[revPBE] tantalum(V) oxide (space group No. 59), (010) surface plane, thickness t = 6.6 Å: electron affinity = 3.49 eV [observed: Ta2O5 (phase not stated): electron affinity 3.3 eV]
[PBEsol] indium(II) sulfide, 2D sheet: electron affinity = 4.52 eV
[r2SCAN] Ga3PAsSb (space group P3m1), (11-20) surface, 4.1 Å film: electron affinity = 3.66 eV
[HSE06] Al2 Se1 Te1 (space group No. 160), 2D sheet, 2-layer: electron affinity = 3.71 eV
[r2SCAN] Ga2 In1 Sb3 (space group No. 8), (010) surface plane, thickness t = 6.7 Å: electron affinity = 4.62 eV
[HSE06] Zn2AsBr (space group R3m), (11-20) surface, 8.1 Å film: electron affinity = 3.57 eV
[revPBE] Si5 Sn1 (space group No. 156), (11-20) surface plane, H-terminated 7.9 Å slab: electron affinity = 3.37 eV
[HSE06] Cd1 Hg1 S2 (space group No. 160), (11-20) surface plane, thickness t = 6.3 Å: electron affinity = 4.18 eV
[revPBE] Cd3 S1 Se1 Te1 (space group No. 156), (11-20) surface plane, thickness t = 4.3 Å: electron affinity = 3.19 eV
[PW91] LiAlO2 (space group P41212), (001) surface, 4.7 Å film: electron affinity = 2.59 eV
[r2SCAN] Al1 Ga4 P5 (space group No. 160), (11-20) surface plane, thickness t = 5.8 Å: electron affinity = 4.99 eV
[PBE0@PBE] magnesium sulphide (space group No. 186), (10-10) surface plane, thickness t = 10.4 Å: electron affinity = 2.97 eV